At the AM05 level, nitrogen substituting for oxygen in infinite-layer CuSrO2 (space group P4/mmm, No. 123) (substitution level 1/16) (remark: doubtful: it includes the strain energy of another functional's geometry) shows a substitution energy of 4.24 eV.
According to r²SCAN, Hf3Y5As8 (space group R-3m, No. 166) has a lattice constant a of 7.964 Å and a lattice constant c of 19.62 Å.